Simulation summary

## amorphous Si2N2O, B on Si's site, mean over sites
r²SCAN results
remark: the same calculation in HSE06 failed its lab check in oxides; a learned potential made the glass
transition level above valence band (0/-1): 0.54 eV

## glassy La40O60, Sr-on-La substitution, mean over sites
r²SCAN results
remark: the same calculation in HSE06 failed its lab check; a learned potential made the glass
transition level above valence band (0/-1): 0.10 eV